With MACE-MPA-0 (machine-learned potential), we obtain for a neutral Mo vacancy defect (Vac_Mo) (site 2 of 2) in ordered W0.25Mo0.75N (P-6m2, No. 187) (32-site supercell, all Δμ = 0 relative to the elemental phases) an energy of formation of 0.4 eV.
Calculations on a neutral Al vacancy defect (Vac_Al) (site 3 of 4) in ordered In0.5Al0.5P (R3m, No. 160) (48-site supercell, all Δμ = 0 relative to the elemental phases) with MACE-MPA-0 (machine-learned potential) yield an energy of formation of 3.9 eV.
With PET-OMat-S (machine-learned potential), we obtain for a neutral Zr vacancy in HfZr (P-6m2) (36-atom cell, Zr-rich) an energy of formation of 2.4 eV.
Calculations on a neutral native Sn interstitial (Sn_i) in SnSSe (P-3m1, No. 164) (24-site supercell, all Δμ = 0 relative to the elemental phases) with PBE+D3 (remark: doubtful: it includes the strain energy of another functional's geometry) yield an energy of formation of 0.7 eV.